DFT results

Compound, Space group, Case, Theory, Remark, Result
amorphous SiO2 with 4.1 OH per 100 Å² of surface, -, "reaction O-[C3H9Si]* + HfCpCl3 → O-Hf(C5H5)Cl2* + [C3H9Si]Cl (HfCpCl3 = trichloro(cyclopentadienyl)hafnium) at a full inhibitor layer of (dimethylamino)trimethylsilane (bound by SiMe3(NMe2) + H* → SiC3H9* + C2H7N; 2.8 per nm²), less one molecule per cell,, 1.45 nm² periodic slab, gas held at 10 Pa", transition-state theory on rev-vdW-DF2//r2SCAN+rVV10, not checked against measurements; one patch of a glass that a learned potential made; the slab has a lower form; with estimated vibrations, log10 of the forward rate constant from the adsorbed state (s⁻¹) at 250 °C -7.2
CO2 surface species on a CoSi2(111) slab with silicon termination, -, -, r2SCAN+rVV10//rev-vdW-DF2, the same calculation in rev-vdW-DF2 missed its lab check on binding energies, "ΔG_ads (harmonic approximation, 200 °C, 10 Pa) 0.31 eV; ΔG_ads (harmonic approximation, 300 °C, 10 Pa) 0.56 eV; ΔG_ads (harmonic approximation, 400 °C, 10 Pa) 0.81 eV"
an isolated pair of neutral Fe and Lu atoms, -, "lowest electronic state found, spin-unrestricted", scalar-relativistic Hartree-Fock, unlike r2SCAN's, 2M_S at R = 1.5 Å 3; 2M_S at R = 1.6 Å 3; 2M_S at R = 1.8 Å 3; 2M_S at R = 2 Å 3
"t-Hf0.5Zr0.5O2 (001) slab in vacuum (P42/nmc, 6 cation layers)", -, "(hkl) in the 3.6 × 3.6 × 5.2 Å cell setting, Hf/Zr ordered in alternate planes, in-plane εxx = εyy = -1.5%, no adsorbates", PBEsol on r2SCAN+rVV10 geometries, not checked against measurements, "specific surface energy (mean of both faces, relative to the equally strained crystal) 1.4 J/m^2; energy difference ΔE relative to the undeformed monoclinic (P21/c) bulk crystal 483.0 meV per cation; energy of the equally strained parent crystal relative to the unstrained bulk monoclinic (P21/c) phase 129.7 meV per cation; absolute electrostatic potential energy difference between the vacuum regions on either side of the slab 0.00 eV"
amorphous In2O3, -, "O atom (neighbours In at 2.12 Å (which has 4 O), In at 2.14 Å (5 O), In at 2.17 Å (6 O)), non-defective cell, melt-quench realization 3, spectrum broadened by 1 eV, photon energies calibrated using the experimental ZnO peak", r2SCAN with a full core hole, not checked against measurements; a learned potential made the glass, peak absorption cross section at the oxygen K edge (1st peak out of 4) 0.86 Mb; oxygen K-edge photoabsorption cross section at peak 2 of 4 0.82 Mb; O K-edge NEXAFS cross section at the 3rd of 4 maxima 0.69 Mb; O K-edge XAS intensity at the top of peak 4 of 4 (as a cross section) 0.34 Mb
"aqueous conversion of [Ba(C2H4O7P2)(H2O)6]²⁻ (distorted capped square antiprismatic, singlet, ligand bound by 3 phosphoryl O, protonated at alcohol O) to [Ba(C2H5O7P2)(OH)(H2O)6]²⁻ (tricapped trigonal prismatic, singlet, ligand bound by 2 phosphoryl O, protonated at alcohol O and phosphoryl O)", -, "balanced by liquid water; ligand, in any protonation state: 1-hydroxyethane-1,1-diphosphonate", PBE0-D3(BJ)/SMD//B3LYP-D4 with no outer waters, not checked against measurements, standard-state Gibbs free energy change (25 °C) 18.8 kJ/mol
BaIn2, Imma, "r2SCAN structure, axes a < b < c", r2SCAN with spin–orbit coupling + Boltzmann transport with a constant mean free path, the same calculation in r2SCAN missed its lab check, 1/(e·abs(mean RH)) at 295 K 0.655 ×10²² cm⁻³; Hall mobility at 295 K normalized to a 1 nm mean free path 1.52 cm² V⁻¹ s⁻¹
"thermal ALD of PtSi on Si-terminated PtSi(011) (axes b < a < c) from Pt(CH3)2(cod), then SiH4, then H2", -, "doses: 10 Pa for 2 s then 100 Pa for 10 s then 100 Pa for 10 s, with 5 s purges, cod: 1,5-cyclooctadiene", a mean-field microkinetic model on r2SCAN+rVV10//rev-vdW-DF2 (worse than guessing on published processes), "this model missed its lab check; growth from the precursor alone may be false; the model has no sink for the precursor's carbon, so any that stays limits growth; saturation is unsure, as dense layers rebuild the surface; no growth of PtSi, with solid SiC favoured; that may be false, as this functional puts deposition too far uphill", net number of Pt atoms deposited per unit area per cycle at 300 °C 0.00 atoms/nm²; net number of Si atoms deposited per unit area per cycle at 300 °C 0.00 atoms/nm²; net number of Pt atoms deposited per unit area per cycle at 400 °C 0.00 atoms/nm²; net number of Si atoms deposited per unit area per cycle at 400 °C 0.00 atoms/nm²
"SiMe2Cl2 adsorbed on Si0.5Ge0.5(100)-(2×1), with one H on each dimer atom", -, "molecular adsorption, coverage 0.82 nm⁻²", r2SCAN+rVV10, one random arrangement of the alloy, deformation energy of the surface 0.01 eV; E(adsorbate in adsorbed geometry) − E(relaxed free adsorbate) 0.00 eV; interaction energy of the deformed adsorbate and surface -0.34 eV; nonlocal dispersion component of E_ads -0.29 eV
splitting of a free HCS molecule into neutral CH and S fragments, -, -, ωB97M-V//ωB97X-D3(BJ), not checked against measurements, "bond strength (BDE, 0 K) 6.04 eV"
amorphous indium gallium oxide with an atomic In:Ga ratio of 1:1, -, "In atom (bonded to 5 O; to 6 O without the defect; 2.03 Å from the defect) at an O vacancy (charge 0; the missing O was bonded to 2 In and 1 Ga; nearest metals Ga at 1.7 Å, In at 1.9 Å, In at 2.0 Å, Ga at 3.7 Å and In at 3.7 Å)", LAK on r2SCAN geometries, "such values missed their lab check, which had only other elements; a learned potential made the glass; the structure isn't a minimum in HSE06", ¹¹⁵In nuclear quadrupole coupling constant (C_Q) 62 MHz
amorphous Si3N4 with surface densities of 4.3 NH2 and 4.3 NH per nm², -, "reaction N-H* + RuCp2 → N-Ru(C5H5)* + CpH (RuCp2 = bis(cyclopentadienyl)ruthenium) at a full inhibitor layer of acetic acid (bound by AcOH + NH2* → C2H3O2* + NH3; 4.3 per nm²), less one molecule per cell,, 1.16 nm² periodic slab, gas held at 10 Pa", transition-state theory on HSE06-D3(BJ)//r2SCAN+rVV10, not checked against measurements; its edge-sharing tetrahedra may be unusually reactive; one patch of a glass that a learned potential made; the slab has a lower form; with estimated vibrations, "Arrhenius activation energy of the reaction from the adsorbed state at 250 °C 3.51 eV; log10 of the forward rate constant from the adsorbed state (s⁻¹) at 250 °C -22.0; log10 kr (reverse reaction, kr in s⁻¹) at 250 °C 7.1; log10 of the reaction probability per surface collision at 250 °C -31.2"
B1 MgO with 2 substitutional Be on the Mg sublattice per 16-formula-unit supercell, -, "single quasirandom cell, (001) film, biaxial strain ε∥ = +2%, SG P1", r2SCAN+rVV10, not checked against measurements, Mg effective coordination number 5.8; maximum magnesium offset with respect to its site in the ideal structure 0.15 Å; maximum oxygen offset with respect to its site in the ideal structure 0.22 Å
"W(110), with half a layer of O in threefold hollows (2×1) versus amorphous SiO2 with 4.1 OH per nm²", -, "initial uptake of HfCl4 with no inhibitor, precursor at 10 Pa", transition-state theory on rev-vdW-DF2//r2SCAN+rVV10 (no better than guessing on published processes), "this method missed its lab check on sticking probabilities; first steps on ideal surfaces, not a film's selectivity; one patch of a glass that a learned potential made; the limits are for a further step that takes 1 s or no time; the slab has a lower form; this approach missed its lab check on selectivity; uptake on O-covered W may be too high", lower limit of log10 of the uptake rate on O-covered W over that on SiO2 (350 °C) -1.9; upper limit of log10 of the uptake rate on O-covered W over that on SiO2 (350 °C) 1.0
third intermediate in the aqueous oxidation of the Ge-Si bond of Ge(OSiH3)3-SiH3 (a cluster model of SiGe under its native oxide) by HO2⁻, -, "3 further explicit waters, etchant at 1 mol/L, multistep oxidation; at this point: with the bond broken and nothing in its place", ωB97M-V/SMD//B3LYP-D4, -, IAO net charge q(Ge) of the central atom 0.84 e; IAO charge on the leaving Si 1.00 e
Ge vacancy near the SiO2/Si0.75Ge0.25(001) interface (Si0.75Ge0.25 strained to Si), -, "6.3 Å into Si0.75Ge0.25 from interface 1, local environment 1 Ge + 3 Si", HISS, one site in one model; shallow levels aren't counted; a nearby site is lower; a lower state of another sort isn't counted, "q(EF = E_VBM), Si0.75Ge0.25 1 e; charge state with the lowest formation energy for EF at the CBM of Si0.75Ge0.25 -2 e"